DFT results

Within r2SCAN+rVV10, H2O2 adsorbed on bare Cu(100) (coverage 0.99 per nm², intact) (remark: at best metastable, as a reacted form is lower in r2SCAN+rVV10) is found to have a minimum O-Cu distance between adsorbate O and surface Cu of 2.19 Å, a largest Δr(O–O) upon adsorption of 0.056 Å and a largest O-H bond length change upon adsorption of 0.010 Å.